DFT results

| compound | space group | theory | remark | formation energy [eV/atom] |
|---|---|---|---|---|
| SnCd2STeSe | Cmcm, orthorhombic | PET-OMat-S (machine-learned potential) | - | -0.39 |
| MnNi5Zn6 | Immm | BLYP | doubtful: it includes the strain energy of another functional's geometry | -0.10 |